First-principles data

crystal  space group  functional  remark  energy of formation [eV per atom]
ScPt2Ga  No. 63  HSE06  doubtful: it includes the strain energy of another functional's geometry  -1.20